We ran rev-vdW-DF2//r²SCAN+rVV10 on the etch step (*NH)SiF(CH3)2 + HCl(g) → *NH2 + SiClF(CH3)2(g) (HCl breaking the last Si-N back bond) on low-cristobalite SiO₂(101) carrying 4.9 single silanol (≡Si–OH) sites per nm² (computational cell spanning 1.63 nm² in the surface plane) (remark: r2SCAN+rVV10 missed its lab check on barriers; a higher saddle may lie on the way; the saddle covers only a later part of the step; the saddle covers only part of the step) and found that its transition-state energy relative to the adsorbed products is 0.66 eV. We ran HISS on an O vacancy with added Cl near the interface of amorphous La2O3 on amorphous SiO2 (0.5 Å into the amorphous La2O3 from interface 1) (remark: one site in one model; a metastable level in HSE06; includes a wider rearrangement of the stack; its depth differs with its charge; the same calculation in HSE06 missed its lab check) and found that its (+1/0) charge transition level above the a-La₂O₃ VBM is 3.92 eV and its (0/-1) charge transition level above the a-La₂O₃ VBM is 3.51 eV. We ran a collision-limit estimate on ωB97M-V//PBE0-D3(BJ) on the gas-phase reaction InMe2(CF3) → InMe(CF3) + Me (remark: not checked against measurements) and found that its upper bound on log10(k∞/s⁻¹) at 200 °C is -12.0, its upper bound on log10(k∞/s⁻¹) at 300 °C is -6.7 and its upper bound on log10(k∞/s⁻¹) at 400 °C is -3.0. We ran r²SCAN on the (Vac_N–Si_B) defect complex in hexagonal boron nitride (at the measured lattice, charge +2, atom: Si with 3 N at 1.69 to 1.97 Å, part of the defect) (remark: the vacancy's electrons may be shared out unevenly) and found that its ground-state Bader charge of Si is 2.18 e. We ran r²SCAN on HSE06 geometries on Hf on Zr's site next to Y on Zr's site in monoclinic ZrO2 (P21/c) (charge +1, spin 1, about C1 symmetry, nucleus: Zr with 7 O at 2.09 to 2.18 Å, 2.18 Å from the atom with the most spin) (remark: the isotropic part lacks core polarization; in a test radical the isotropic part was over 25% off the all-electron value) and found that its ⁹¹Zr dipolar hyperfine term T (A∥ = a_iso + 2T) is 0.19 MHz. When an O atom (bonded to 2 Ga and 1 Zn; 1.67 Å from the defect) at interstitial H (charge +1; as a hydroxyl; nearest metals Zn at 2.3 Å, Ga at 2.3 Å, Zn at 2.8 Å, Ga at 2.9 Å and Ga at 3.0 Å) in amorphous In-Ga-Zn oxide (In:Ga:Zn = 1:3:2) is calculated with r²SCAN (remark: not checked against measurements; a learned potential made the glass; includes a lasting rearrangement of the glass; without the cell's charged background, about 0.2 eV higher per unit of positive charge; with the core hole its sign may differ), the initial-state O 1s core-level binding energy shift relative to the O average in the defect-free film is 0.09 eV and the initial-state oxygen 1s core-electron binding energy minus that of the same atom without the defect is 0.34 eV. We ran HSE on the Rh_Hf defect in baddeleyite-type hafnium(IV) oxide (charge -2, spin 1/2, about C1 symmetry, nucleus: O with 2 Hf at 2.00 to 2.09 Å and 1 Rh at 2.12 Å, 2.12 Å from the atom with the most spin) and found that its isotropic hyperfine parameter a for ¹⁷O is -19.5 MHz, its ¹⁷O anisotropic hfi parameter (A∥ − a)/2 is -2.24 MHz, its ¹⁷O NQCC is -3.13 MHz, its η is 0.39, its Voronoi atomic spin population ρ is 0.013 electrons and its s-orbital spin population in the atom's PAW sphere is 0.002 electrons. When the (N_O–Ge_Al) defect complex in sapphire (aluminum(III) oxide) (charge +1, spin 1/2, about C1 symmetry, nucleus: Ge with 1 N at 1.85 Å and 5 O at 1.85 to 1.99 Å, part of the defect, 1.85 Å from the atom with the most spin) is calculated with DD-PBE0 on HSE06 geometries, the CQ(⁷³Ge) is 35.2 MHz and the Voronoi atomic spin population ρ is -0.003 electrons. When a bilayer of GaSe-type GaInS2 (S-Ga-In-S from the bottom) on GaSe with its upper layer shifted 1/6 of the cell's long diagonal from AbbA AbbA stacking (sites lettered from the bottom, anions in capitals, strained to a common lattice, AbbA BccB is at 1/3) is calculated with r²SCAN+rVV10 (remark: not checked against measurements), the energy difference ΔE from the AbbA BccB stacking order is 45.00 meV per unit cell, the spacing of the atomic planes bounding the van der Waals gap is 3.604 Å and the out-of-plane potential difference (top minus bottom, in vacuum) is -374.7 mV. When Ni on La's site in hexagonal La2O3 (P-3m1) (net spin 4 μB at charge +1 and 3 μB at charge 0) is calculated with DD-r²SCAN (remark: the same atoms are lower as another defect; the host also self-traps holes; such barriers missed their lab check, and real ones can be far lower), the Marcus-theory energy barrier to hole capture, initial charge 0 is 0.00 eV. We ran r²SCAN on a Ge vacancy near the interface of pseudomorphic Ge on Si(001) (2.2 Å on the Ge side of interface 1, site bonded to 4 Ge atoms) (remark: one site in one model; shallow levels aren't counted) and found that its preferred charge state for a Fermi level at the Ge valence-band edge is -1 e and its q at EF = E_CBM of Ge is -2 e. We ran HSE06 on r²SCAN geometries on a Ga atom (bonded to 5 O; 3.79 Å from the defect) at interstitial H (charge -1; as a hydroxyl; nearest metals Ga at 2.4 Å, Ga at 2.5 Å, Zn at 2.8 Å, Ga at 2.9 Å and Ga at 3.0 Å) in Ga-Zn-O in the amorphous phase (Ga:Zn at. ratio 5:1) (remark: such values missed their lab check; a learned potential made the glass; metals trap two of the electrons; includes a lasting rearrangement of the glass) and found that its ⁷¹Ga C_Q is 19.1 MHz. When one additional O atom incorporated in an amorphous Ta₅₀N₃₂O₁₈ matrix (one supercell, highest-energy transition state of the easiest percolating path, with Ta atoms at 1.94, 2.01 and 2.10 Å, ZPE not included) is calculated with r²SCAN (remark: not checked against measurements; a most stable site has a host atom moved to another place, and a lower one may have been missed; exchange with the host's own atoms wasn't searched, and may be easier; for H in metallic glasses such barriers are mostly above the measured ones; a learned potential made the glass), the diffusivity activation energy (Ea) is 2.59 eV. When Hf-substituted GaAs (F-43m, Ga-site dopant fraction 6.25%, dopant concentration 1.4×10²¹ cm⁻³) (periodically doped with neutral impurities, r2SCAN cell parameters from before doping, excluding SOC) is calculated with LAK on r²SCAN geometries (remark: not checked against measurements), the M_tot per dopant is 1 μB, the μ(Hf) is 0.46 μB and the spin moment on the atoms adjacent to Hf is -0.05 μB. When the reaction Ga-O + HCl → Ga-Cl + H-O of one molecule with one Ga-O bond in amorphous Ga2O3 (at one 1.79 Å bond picked for a low transition state and for a low product, with the attacked Ga bonded to 4 O, and the leaving O to 2 Ga at an angle of 103° to the bond) is calculated with PBE0-D3(BJ) on r²SCAN+rVV10 geometries (remark: the same calculation in r2SCAN+rVV10 missed its lab check on reaction energies; a learned potential made the glass; other bonds change too; the search is unsure in glasses with a metal; the molecule falls apart with no barrier; the attacked bond doesn't fully break), the energy of reaction from the separated gas molecule and glass, negative when energetically favored is -1.65 eV. When the Zr_Ru defect in RuAl (ruthenium monoaluminide) (Pm3̄m, cubic) (rich limits from the elemental reference phases or the onset of spontaneous vacancy formation, neglecting secondary compound phases) is calculated with r²SCAN (remark: not checked against measurements), the solution energy of Zr under Ru-rich conditions, relative to bulk Zr is 0.38 eV and the solution energy of Zr under Al-rich conditions, relative to bulk Zr is -1.04 eV. We ran RPBE on r²SCAN geometries on the Sc_Rh defect in RhAl (rhodium aluminide) (Pm3̄m, cubic) (remark: not checked against measurements; may not be converged with the cell's size) and found that its defect formation energy of dissolved Sc, chemical potentials fixed by bulk Sc and bulk Rh is 2.34 eV. When a surface Ga atom (bonded to 3 As, and to O of the adsorbate; 0.5 Å below the adsorbate-free surface's top heavy atom) beside intact adsorbed H2O on clean (110) surface of GaAs (θ = 0.74 nm⁻²) is calculated with r²SCAN on r²SCAN+rVV10 geometries, the ground-state Bader charge of Ga is 0.84 e and the atoms-in-molecules (AIM) charge on Ga with the core vacancy present and its charge counted is 0.80 e. We ran TASK on r²SCAN geometries on β-Ga₂O₃ (space group C2/m) doped with 1.6×10²¹ cm⁻³ Pb (4.17% substitution on the Ga sublattice) (ordered neutral dopants, site CN = 6 (O neighbors), undoped-host lattice (r2SCAN), site sym. m, w/o SOC) (remark: not checked against measurements; another form is close in energy, and other methods may prefer it) and found that its calculated band center of the majority-spin Pb s states within the gap relative to E_VBM is 2.51 eV, its calculated E_min − E_VBM of the majority-spin Pb s in-gap band is 2.33 eV, its calculated top of the spin-majority Pb s states within the gap relative to the valence band maximum is 2.58 eV, its filling of the majority-spin lead s level in the gap is 100 % and its fraction of the majority-spin Pb s in-gap state localized on Pb is 39 %. When CH₃OH* → CH₂OH* + H* on Mo(110) precovered with 3.6 PF₃/nm² (1.12 nm² of surface per periodic cell) is calculated with rev-vdW-DF2 (remark: this method missed its lab check on clean surfaces' barriers), the activation barrier relative to the adsorbed reactant is 0.76 eV, the reverse reaction barrier with respect to separately adsorbed products is 1.20 eV and the difference in gas-referenced transition-state energy between the covered and clean surfaces (covered − clean) is -0.29 eV. When a Pt monomer on Ag(100) is calculated with r²SCAN+rVV10, the dTS(ad–Ag), shortest, lowest-barrier hop is 2.53 Å, the adatom height at the transition state of the easiest hop, relative to the clean surface's outermost atom is 1.81 Å, the q_Bader(TS), lowest-barrier hop is -0.46 e and the magnitude of the adatom's Hirshfeld magnetic moment (spin only) at the easiest hop's transition state is 0.00 μB. We ran RPBE//rev-vdW-DF2 on Al(C2H5)3 adsorbed on Al-terminated Al3Ta(110) precovered with 5.0 C2H5 per nm² (1.4 nm² cell) (remark: the same calculation in rev-vdW-DF2 missed its lab check on clean surfaces; it may split as it lands; an adsorbed state may be short-lived; it binds differently on the clean surface) and found that its change in adsorption energy relative to the clean surface (positive = weaker binding) is 0.34 eV. When C on Si's site with added F near the interface of nitrided SiO2 on the polar faces of 4H-SiC (depth 0.7 Å into 4H-SiC measured from interface 1, the (0001) Si face of 4H-SiC facing nitrided SiO₂) is calculated with HISS (remark: one site in one model; a metastable level in HSE06; the same calculation in HSE06 missed its lab check), the (+3/+2) charge transition level above the VBM of 4H-SiC is 1.74 eV, the (+1/0) charge transition level above the VBM of 4H-SiC is 2.04 eV and the (0/-1) charge transition level above the VBM of 4H-SiC is 1.99 eV. We ran r²SCAN on an O atom (bonded to 3 In and 1 Zn; 3.58 Å from the defect) at interstitial H (charge +1; as a hydroxyl; nearest metals In at 2.5 Å, In at 2.6 Å, In at 2.6 Å, In at 2.7 Å and Ga at 2.8 Å) in In-Ga-Zn oxide (amorphous, 4:1:1 metal atomic ratio) (remark: such values missed their lab check; a learned potential made the glass) and found that its ¹⁷O C_Q is -1.83 MHz and its quadrupole asymmetry parameter η is 0.29. We ran HSE06 on r²SCAN geometries on a Zn atom (bonded to 4 O; 3.70 Å from the defect) at an O vacancy (charge +2; the missing O was bonded to 2 In, 1 Ga and 1 Zn; nearest metals Zn at 2.3 Å, Ga at 2.3 Å, In at 2.4 Å, In at 2.4 Å and Zn at 3.7 Å) in amorphous InGaZnO₄ generated with a cooling rate of 3 K/ps (remark: such values missed their lab check; a learned potential made the glass) and found that its C_Q (e²qQ/h) of ⁶⁷Zn is 29.3 MHz. We ran r²SCAN on interstitial Li at the Lomer edge dislocation in C (Fd-3m) (Burgers vector 1/2⟨110⟩, line along ⟨110⟩, glide plane (001), core structure: 5/7 ring, one defect per 10.1 Å of line) (remark: this method missed its lab check in Si; the crystal between the cell's cores is strongly sheared) and found that its binding energy to the dislocation (positive = attractive) for a mid-gap Fermi level, charge state 0 at the core and +1 in the bulk is 3.68 eV and its segregation energy to the dislocation for charge state +1, sign chosen so that positive means attraction is 3.40 eV. When a shorted capacitor of wurtzite Al0.67Sc0.33N (0001) between Mo(110) electrodes (8 cation planes thick, ordered alloy with zigzag chains of the rarer cation, bcc Mo strained to fit the film, abrupt single-domain model, with 1 N removed and 1 O added for each outermost cation at its top interface, polarized away from the top interface, planes counted from the interface that the polarization points away from) is calculated with r²SCAN+rVV10 (remark: not checked against measurements), the average cation charge from Bader analysis in cation layer 7 is 2.22 e and the average cation charge from Bader analysis in cation layer 8 is 2.04 e. When the etch step PF3(g) → F (on 1 Ti) + PF2 (on 1 O and 1 Ti) (PF3 breaking its P-F bond) on clean anatase TiO₂(001) (simulation cell with a 1.28 nm² cross-section parallel to the surface) is calculated with r²SCAN+rVV10 (remark: other bonds change too; the saddle covers only a later part of the step; the surface is metastable, as it has a lower form), the fluorine-phosphorus distance in the transition-state geometry, for the bond that breaks is 1.94 Å and the minimum possible magnitude of the TS imaginary frequency is 82 cm^-1. When the recoil ejection of ZnF from the surface of originally bare wurtzite ZnO(101̄0) on which O has been replaced by 2 F at 6.0 per nm² (Zn at z_top − 0.75 Å (z_top = highest atom), ZnF kicked as one unit along the outward normal with its shared ligands, bonded to the surface via 1 Zn-O, 2 Zn-F and 1 F-Zn, A = 1.34 nm², T = 0 K, 12.09 eV recoil, single trajectory, fragment = kicked atoms + ligands that went with them − any that came off) is calculated with r²SCAN molecular dynamics (remark: may be off, as the trajectory didn't conserve energy well), the restoring force acting on the outgoing fragment, t = 95.9 fs is 0.09 eV/Å, the restoring force acting on the outgoing fragment, t = 121.77 fs is 1.82 eV/Å and the restoring force acting on the outgoing fragment, t = 156.18 fs is -0.57 eV/Å. When the band of the bend of NH bonded to C and two W (mixed with the bend of CH bonded to two C and W; the higher in wavenumber of 2 such; 2 modes per cell) at the reacting site after the step aniline → NHPh* + H* (aniline dissociates at a bond to H) on clean (110) surface of tungsten (cell covering 1.1 square nanometres) is calculated with r²SCAN+rVV10 (remark: not checked against measurements; the product may have lower forms), the IIR per cell (E ⊥ surface) is 3.2 km/mol. When a free-standing Hf₀.₅Zr₀.₅O₂ slab (parent phase: polar orthorhombic Pca21, orientation: (111), cation layers: 10) (P ∥ c, alternating Hf/Zr planes, 4 H₂O(ads) per face and 1 H⁺ moved (P+ face → P− face) per 45 Å²) is calculated with PBEsol on r²SCAN+rVV10 geometries (remark: not checked against measurements; some molecules are loosely bound and turn easily; sensitive to the arrangement of H), the vacuum level (VL) offset of the +P face with respect to the −P face is 0.77 eV. We ran HSE on the Mo_In defect in InAl₃As₄ (P4̄3m, cubic) (ordered compound, μi set to the pure elements) (remark: a hybrid suits this metal reservoir poorly; not checked against measurements) and found that its defect charge state q (EF at midgap) is 0.00 e and its formation energy at the VBM for charge state +1 is 1.60 eV.